| crystal | system | functional | remark | ΔE‡ relative to the adsorbed state [eV] |
|---|---|---|---|---|
| amorphous SiO₂ surface bearing 4.1 OH per square nanometre | etch step (*O)SiF3 + HF(g) → *OH + SiF4(g) (HF breaking the last Si-O back bond; once the site has reacted with 2 HF), at a site where one Si atom starts bonded to F at 1.56, F at 1.57, F at 1.57, O at 1.60 Å, 1.45 nm² cell | ωB97M-V//r2SCAN+rVV10 with a CCSD(T) cluster correction | r2SCAN+rVV10 missed its lab check on barriers; a lower path may exist; one patch of a glass that a learned potential made; one site of one small amorphous model; the surface is metastable, as it has a lower form | 1.53 |